Computed values

zinc tantalate in P321, #150
functional: r2SCAN
1D u_rms(Zn) at 298 K: 0.078 Å
1D u_rms(Ta) at 298 K: 0.056 Å
1D u_rms(O) at 298 K: 0.071 Å

Zr3NbC4 in R-3m, #166
functional: r2SCAN
1D u_rms(Zr) at 298 K: 0.049 Å
1D u_rms(Nb) at 298 K: 0.059 Å
1D u_rms(C) at 298 K: 0.060 Å

GaCr5Se8 in F-43m, #216
functional: r2SCAN
1D u_rms(Ga) at 298 K: 0.090 Å
1D u_rms(Cr) at 298 K: 0.088 Å
1D u_rms(Se) at 298 K: 0.087 Å

MnAuO3 in P2_1/m, #11
functional: r²SCAN+U
1D u_rms(Mn) at 298 K: 0.072 Å
1D u_rms(Au) at 298 K: 0.067 Å
1D u_rms(O) at 298 K: 0.088 Å